Calculated properties

According to r2SCAN, interstitial Ru in alpha-Al2O3 (space group R-3c) (net spin 1 μB at charge +3 and 0 μB at charge +2, in a metastable form at charge +2) (remark: this method missed its lab check) has a transition level above valence band (+3/+2) of 1.68 eV and a transition level below conduction band (+3/+2) of 5.47 eV.
At the B2GP-PLYP-D3(BJ)//ωB97X-D3(BJ) level, the ionizing electron–SiH3(OAc) collision in the gas phase that yields the SiH3 cation, a neutral OAc fragment and 2 free electrons (remark: not checked against measurements) shows a thermochemical threshold energy at 0 K of 12.85 eV.
According to HSE06, an O vacancy with added 2 F near the interface of amorphous Al2O3 on amorphous In3GaZn2O8 (0.4 Å into the amorphous Al2O3 from interface 2) (remark: one site in one model; a nearby site is lower; a lower state of another sort isn't counted; includes a wider rearrangement of the stack; a lower structure may be missing; not checked against measurements) has a binding energy (positive if bound) relative to 2 free F atoms (Fermi level at the VBM of amorphous In3GaZn2O8) of 5.04 eV, a binding energy (positive if bound) relative to 2 free F atoms (Fermi level at mid-gap of amorphous In3GaZn2O8) of 7.30 eV and a binding energy (positive if bound) relative to 2 free F atoms (Fermi level at the CBM of amorphous In3GaZn2O8) of 9.56 eV.
According to ωB97X-D3(BJ), gaseous GaMe(OAc)⁺ (singlet, cation of: (acetato)(methyl)gallium) has a zero-point energy of 2.407 eV.